Calculated properties

| Compound | Space group | Functional | Energy of mixing from Pt3TeS5 and Pd3TeS5 in the Cm structure [meV/atom] |
|---|---|---|---|
| PdPt2S5Te | Cm | HSE06+D3(BJ) | -12.13 |